Relaxed structures from a DFT study of an SnS-type monolayer of GeSe; at -2% strain along the armchair axis with the other axis held

They can include metastable forms, forms that only their symmetry keeps from distorting, and reference structures, such as a clean host or a free molecule. Many lattices were held, and may come from another functional.

A free-standing sheet (2 Ge and 2 Se atoms), relaxed in r2SCAN+rVV10:
4
Lattice="4.5234 0 0 0 3.7723 0 0 0 17" pbc="T T F"
Se 1.311 0 6.893
Ge 2.685 1.886 7.979
Ge 4.511 0 9.021
Se 1.362 1.886 10.107

A free-standing sheet (2 Ge and 2 Se atoms), relaxed in r2SCAN:
4
Lattice="4.6578 0 0 0 3.7529 0 0 0 17" pbc="T T F"
Se 1.357 0 6.901
Ge 2.745 1.876 7.983
Ge 0.007 0 9.017
Se 1.396 1.876 10.099

A free-standing sheet (2 Ge and 2 Se atoms), relaxed in PBEsol:
4
Lattice="3.9892 0 0 0 3.9433 0 0 0 17" pbc="T T F"
Se 1.102 0 6.855
Ge 2.414 1.972 7.888
Ge 3.932 0 9.112
Se 1.255 1.972 10.145

A free-standing sheet (2 Ge and 2 Se atoms), relaxed in LDA:
4
Lattice="3.9453 0 0 0 3.9126 0 0 0 17" pbc="T T F"
Se 1.08 0 6.87
Ge 2.398 1.956 7.878
Ge 3.879 0 9.122
Se 1.251 1.956 10.13
